DFT results

crystal, symmetry, functional, remark, energy relative to the composition-weighted average of Al4BSb5 and Al4BAs5 in their Imm2 forms [meV atom⁻¹]
Al4BSb3As2, Cm, PBE+D4, doubtful: it includes the strain energy of another functional's geometry, 0.838
Al4BSb2As3, Imm2, r2SCAN, doubtful: it includes the strain energy of another functional's geometry, 37.83